First-principles data

formula & case & method & B-O Wiberg bond order (bond to the leaving group) & IAO charge on the central B atom [e] & IAO-derived partial atomic charge on the O being displaced [e] \\
\hline
second transition state in the aqueous cleavage of the B-O bond of B(OH)2-OSi(OH)3 (a cluster model of borosilicate glass) by HF2⁻ & no further explicit waters, etchant at 1 mol/L, associative path; at this point: B-O breaks and H transfer & ωB97M-V/SMD//B3LYP-D4 & 0.18 & 1.02 & -0.96 \\
first transition state in the aqueous cleavage of the B-O bond of [B(OH)3-OSiH3]⁻ (a cluster model of borosilicate glass) by HF & 3 further explicit waters, etchant at 1 mol/L, dissociative path; at this point: B-O breaks & ωB97M-V/SMD//B3LYP-D4 & 0.35 & 0.91 & -0.84 \\